Computed values

r2SCAN+rVV10 gives an inhibitor layer of 1-hexyne (bound by BuCCH → C6H9* + ½ H2) on bare Ru(0001) (1.57 nm² cell, 0.6 molecules per nm²) a mean C-Ru bond length to the surface of 2.14 angstrom, a mean Q_Bader of a molecule's largest adsorbed fragment of -0.77 e and a Δμ_z of the cell relative to the uninhibited surface, with z along the outward normal and positive meaning positive end outward of 0.45 e Å.
r2SCAN+rVV10 predicts that Mo(NtBu)2(NMe2)2 adsorbed on β-Si3N4(0001) with 6.0 NH2 and 6.0 NH per nm² (coverage 0.67 per nm², intact) has a deformation energy of the surface of 0.02 eV, an E_def(adsorbate) of 0.12 eV, a ΔE_int of the deformed adsorbate and slab of -0.96 eV and a nonlocal dispersion contribution to the adsorption energy of -0.62 eV.
rev-vdW-DF2 gives the cyclo[C(CH2CH3)(O)CHCHCHCH] surface species on iridium (211) a nearest surface Ir distance from adsorbate O of 1.99 angstrom, a nearest surface Ir distance from adsorbate C of 2.13 angstrom, a length of the longest C-C bond within the adsorbed species of 1.54 angstrom and a d(C–O) in the adsorbate of 1.42 angstrom.
harmonic transition-state theory on RPBE//rev-vdW-DF2 gives the dissociation of adsorbed SiHN(CH3)2 into adsorbed N(CH3)2 and SiH on Si-terminated hexagonal MoSi2(10-11) a log₁₀ of the forward rate constant k_f (s⁻¹) at 200 °C of 10.3, a log₁₀ of the forward rate constant k_f (s⁻¹) at 300 °C of 10.8, a log₁₀ of the forward rate constant k_f (s⁻¹) at 400 °C of 11.2 and a log10 of the reverse rate coefficient in s⁻¹ per surface site at 300 °C, for unit coverages of the reacting species of 8.5.